First-principles data

compound  symmetry  theory  remark  compression modulus [GPa]
Zr2MoRh  Fm-3m  PBEsol  -  175
Ni5Al  Pmmn, No. 59  SevenNet-0 (machine-learned potential)  -  204
Ag2HgSnS2Se2  Fmm2, No. 42  LDA  -  63
Rh4Ni3PtGe4  P-43m, No. 215  r2SCAN  -  189
antifluorite K2Po  -  PBEsol  -  13
Y3Zn  Cmmm, No. 65  HSE06  -  46
ordered BiSbS1.5Te1.5  Pm, No. 6  rVV10  -  29
ScZrInGa  P4mm, No. 99  PBEsol  -  93
Sc8Si4CN  Cmmm, No. 65  MACE-MPA-0 (machine-learned potential)  -  102
Sr3Cu2O5  Immm, No. 71  MACE-MPA-0 (machine-learned potential)  -  102
Rb2Li4Ac2Bi3Sb  Cm, No. 8  r2SCAN  -  24
Ta5Te4  I4/m, No. 87  r2SCAN  doubtful: it relaxed to a cell whose proportions differ from the given one's by over 8%  60
CsIO3  Pmn2_1, No. 31  r2SCAN  -  24
YScAu2Ga2  P-3m1, No. 164  PBEsol  -  106
In3Ga2AlN3As3  Cm, No. 8  PET-OMAD-S (machine-learned potential)  -  88
Ba2GaAsP  Pmmn, No. 59  SevenNet-0 (machine-learned potential)  -  29
ordered TaPtAl0.75In0.25  P-43m, No. 215  PET-OMat-S (machine-learned potential)  -  169
ordered In0.5Ga0.5As0.5P0.5  P1, No. 1  MACE-MPA-0 (machine-learned potential)  -  55
Ti6W3Co2Ni  Cmmm  HSE06  doubtful: the cells may be in different spin or electronic states, so their differences needn't come from the stated change  192
SrAu2SnS4  I222, No. 23  r2SCAN  -  27
BaIrAl4  Pmma  PBEsol  -  63
VPt4  I4/m  PBEsol  -  282
TaV5C4  C2/m, No. 12  MACE-MPA-0 (machine-learned potential)  -  247
Mo2WPt6Cu3  Cmmm  PET-OMat-S (machine-learned potential)  -  208
SnHgS2  P-3m1  rev-vdW-DF2  -  25
BaCo6As4  I4/mmm  PBEsol  -  123
ordered WS1.5Te0.5  Cm, No. 8  rVV10  -  53
K2AlF6  P-3m1, No. 164  PBEsol  -  29
ZnCuMo2O8  P-1, No. 2  MACE-MPA-0 (machine-learned potential)  -  57
In5NP2As2  Cm  SevenNet-l3i5 (machine-learned potential)  -  55
ZrW2MoN2  P4mm, No. 99  PET-OMat-S (machine-learned potential)  -  224
PbCd3Se2Te2  Amm2, No. 38  PET-OMat-S (machine-learned potential)  -  32